Simulation summary

Within r2SCAN meta-GGA, tetragonal intermetallic Ba₂ZnSn₇ [#115] is found to have a mean Bader charge on barium atoms of 1.32 e, a mean Bader charge on zinc atoms of -0.16 e and a mean Bader charge on tin atoms of -0.35 e. Within r2SCAN meta-GGA, rhombohedral LaBa₂SbO₆ [#148] is found to have a mean Bader charge on barium atoms of 1.58 e, a mean Bader charge on lanthanum atoms of 2.10 e, a mean Bader charge on antimony atoms of 3.02 e and a mean Bader charge on oxygen atoms of -1.38 e. Within r2SCAN+rVV10, Ba8Sb5Cl [I-4] is found to have a mean Bader charge on barium atoms of 1.27 e, a mean Bader charge on antimony atoms of -1.86 e and a mean Bader charge on chlorine atoms of -0.91 e. Within r2SCAN+rVV10, Cs3ThPu2Se6 [C2/m] is found to have a mean Bader charge on cesium atoms of 0.77 e, a mean Bader charge on thorium atoms of 2.22 e, a mean Bader charge on plutonium atoms of 1.62 e and a mean Bader charge on selenium atoms of -1.29 e. Within r2SCAN meta-GGA, La7Co2Ag2 [Imm2] is found to have a mean Bader charge on lanthanum atoms of 0.83 e, a mean Bader charge on cobalt atoms of -1.65 e and a mean Bader charge on silver atoms of -1.25 e. Within r2SCAN meta-GGA, monoclinic intermetallic Cs₂Pb₃ [#15] is found to have a mean Bader charge on cesium atoms of 0.68 e and a mean Bader charge on lead atoms of -0.45 e. Within r2SCAN meta-GGA, NH4LiSO4 [Pna21] is found to have a mean Bader charge on lithium atoms of 0.91 e, a mean Bader charge on nitrogen atoms of -1.17 e, a mean Bader charge on hydrogen atoms of 0.51 e, a mean Bader charge on sulfur atoms of 4.10 e and a mean Bader charge on oxygen atoms of -1.46 e. Within r2SCAN meta-GGA, orthorhombic intermetallic LaMgNiIn₃ [#51] is found to have a mean Bader charge on lanthanum atoms of 1.33 e, a mean Bader charge on magnesium atoms of 1.51 e, a mean Bader charge on nickel atoms of -1.12 e and a mean Bader charge on indium atoms of -0.57 e. tetragonal calcium manganese zinc germanide (Ca₂MnZn₃Ge₄) [#115] was studied in r2SCAN meta-GGA, where its mean Bader charge on calcium atoms equals 1.42 e, its mean Bader charge on manganese atoms equals 0.55 e, its mean Bader charge on zinc atoms equals 0.01 e and its mean Bader charge on germanium atoms equals -0.86 e. Within r2SCAN+rVV10, monoclinic C₁₀H₁₂Br₂O₄ [#14] is found to have a mean Bader charge on carbon atoms of 0.39 e, a mean Bader charge on hydrogen atoms of 0.10 e, a mean Bader charge on oxygen atoms of -1.18 e and a mean Bader charge on bromine atoms of -0.18 e. tetragonal silver nickel telluride (AgNiTe) [#129] was studied in r2SCAN meta-GGA, where its mean Bader charge on silver atoms equals 0.11 e, its mean Bader charge on nickel atoms equals 0.11 e and its mean Bader charge on tellurium atoms equals -0.22 e. Within r2SCAN meta-GGA, Ir2ZnSi [Cmcm] is found to have a mean Bader charge on iridium atoms of -1.07 e, a mean Bader charge on zinc atoms of 0.62 e and a mean Bader charge on silicon atoms of 1.51 e. Within r2SCAN meta-GGA, orthorhombic intermetallic CaScAg₄ [#65] is found to have a mean Bader charge on calcium atoms of 1.34 e, a mean Bader charge on scandium atoms of 1.55 e and a mean Bader charge on silver atoms of -0.72 e. Within r2SCAN+rVV10, monoclinic Bi₂Ba₆IBr₃ [#12] is found to have a mean Bader charge on barium atoms of 1.26 e, a mean Bader charge on bismuth atoms of -1.84 e, a mean Bader charge on iodine atoms of -1.00 e and a mean Bader charge on bromine atoms of -0.95 e. orthorhombic intermetallic Ba₂Ag₅GaAl₄ [#38] was studied in r2SCAN meta-GGA, where its mean Bader charge on barium atoms equals 1.25 e, its mean Bader charge on silver atoms equals -1.16 e, its mean Bader charge on gallium atoms equals -0.77 e and its mean Bader charge on aluminum atoms equals 1.02 e. Within r2SCAN meta-GGA, orthorhombic rhodium palladium germanide (RhPdGe₂) [#31] is found to have a mean Bader charge on rhodium atoms of -0.42 e, a mean Bader charge on palladium atoms of -0.38 e and a mean Bader charge on germanium atoms of 0.40 e.